Cl10 H6 Pb4 Si4 [P-1], -3.6% uniaxial deformation along [100] by r2SCAN+D3(BJ) (remark: doubtful) -> hole mass (harmonic mean over directions) 5.524 m_e
GeH3Cl [Cmc21] by HSE06+D3 (remark: doubtful) -> hole mass (harmonic mean over directions) 1.564 m_e
Ag3AsS3Te [R3m] by GGA-PBEsol -> hole mass (harmonic mean over directions) 0.800 m_e
Hg1 Pb4 S3 Se2 [I4/mmm] by TASK -> hole mass (harmonic mean over directions) 0.239 m_e
MgHgZnTe3 (magnesium mercury zinc telluride) [Imm2] by LDA -> hole mass (harmonic mean over directions) 0.191 m_e
InGa6As7 (indium gallium arsenide) [R3] by GGA-PBEsol (remark: doubtful: the gap is so narrow that the bands may be inverted) -> hole mass (harmonic mean over directions) 0.047 m_e
MgZn4Se2Te3 [R3m], +2% uniaxial strain along [11-20] by GGA-PBEsol -> hole mass (harmonic mean over directions) 0.226 m_e, energy relative to the unstrained cell 1.825 meV/atom, uniaxial stress, positive in tension 1.144 GPa
BaHfSb2O8 [C2/m], -0.75% biaxial strain in the (001) plane by r²SCAN (remark: doubtful) -> hole mass (harmonic mean over directions) 3.164 m_e
VSn2O6 (vanadium tin oxide) [P42/mnm] by LAK (remark: not the ground state) -> hole mass (harmonic mean over directions) 3.710 m_e, largest spin moment on one atom 1.003 μB
Ag3HfF7 (silver hafnium fluoride) [Cm] by GGA-PBEsol (remark: doubtful) -> hole mass (harmonic mean over directions) 5.741 m_e
O3-sodium cobalt oxide [R-3m], +0.5% uniaxial deformation along [1-100] by WC (remark: doubtful) -> hole mass (harmonic mean over directions) 4.436 m_e
BaPbZn2O2S2 [P3m1] by r2SCAN+rVV10 (remark: doubtful) -> hole mass (harmonic mean over directions) 1.281 m_e